Zr3V2Ag [P4/mmm] was studied in PBEsol, where its bulk modulus equals 122 GPa.

Ag5Pd5Mg2 [No. 12] was studied in EAM (force field) (remark: doubtful: it relaxed to a cell whose proportions differ from the given one's by over 8%), where its bulk modulus equals 101 GPa.

Within r2SCAN, CuAgAs2O4 [P1] (remark: doubtful: two programs disagree under PBEsol) is found to have a bulk modulus of 31 GPa.

Within PBEsol, FeIr3Ga2 [P4/mmm] is found to have a bulk modulus of 251 GPa.

Sn3Ni2RhLa3 [No. 189] was studied in SevenNet-0 (machine-learned potential), where its bulk modulus equals 84 GPa.

Within SevenNet-l3i5 (machine-learned potential), Ga2Ni4ZrHf3Sb2 [No. 5] is found to have a bulk modulus of 133 GPa.

Mo4V3 [No. 139] was studied in MACE-MPA-0 (machine-learned potential), where its bulk modulus equals 279 GPa.

Pt4SeS3 [No. 221] was studied in PBEsol, where its bulk modulus equals 171 GPa.

Within r2SCAN, AlTi5 [No. 65] is found to have a bulk modulus of 116 GPa.

Within MACE-MPA-0 (machine-learned potential), Zn2Ni3W [No. 123] is found to have a bulk modulus of 173 GPa.

ZnY3N [No. 63] was studied in SevenNet-0 (machine-learned potential), where its bulk modulus equals 59 GPa.

Within PBEsol, AuK5P2 [No. 166] is found to have a bulk modulus of 22 GPa.

HfZrS2Te2 [P2/m] was studied in rVV10, where its bulk modulus equals 32 GPa.

Ru5Sc6 [No. 71] was studied in MACE-MPA-0 (machine-learned potential), where its bulk modulus equals 116 GPa.

AlGa3PSb3 [No. 156] was studied in SevenNet-l3i5 (machine-learned potential), where its bulk modulus equals 46 GPa.

Within PET-MAD-S 1.6 (machine-learned potential), InAgCa2Se4 [No. 121] is found to have a bulk modulus of 39 GPa.

Within PET-MAD-S 1.6 (machine-learned potential), Sn3Ge3Si [Cm] is found to have a bulk modulus of 53 GPa.

AlNi2Pt3 [No. 65] was studied in PBEsol, where its bulk modulus equals 236 GPa.

AlGaInScO6 [No. 146] was studied in SevenNet-0 (machine-learned potential), where its bulk modulus equals 145 GPa.

Zn6Zr5Y [No. 71] was studied in PET-MAD-S 1.6 (machine-learned potential), where its bulk modulus equals 94 GPa.

Sn2GeSi4C3 [No. 8] was studied in PET-MAD-S 1.6 (machine-learned potential), where its bulk modulus equals 114 GPa.

WMn2Ga [P4/mmm] was studied in PET-OMat-S (machine-learned potential), where its bulk modulus equals 222 GPa.

Ta4Ir5Zn [P4/mmm] was studied in PBEsol, where its bulk modulus equals 280 GPa.

CoRh8 [No. 139] was studied in PBEsol (remark: not the ground state), where its bulk modulus equals 281 GPa.